Within ωB97X-D3(BJ), the gas-phase oxidative-addition pathway from Pt(CH2CHCH2)2 + CH3CH2I to Pt(CH2CHCH2)2(C2H5)I is found to have a q_Hirshfeld(Pt) in the first reactant of 0.27 e, a C–I interatomic distance for the bond undergoing reaction in the second reactant of 2.13 Å, a Mayer bond order of the second reactant's reacting carbon–iodine bond of 1.03 and a reaction-site C charge in the second reactant from Hirshfeld population analysis of -0.08 e.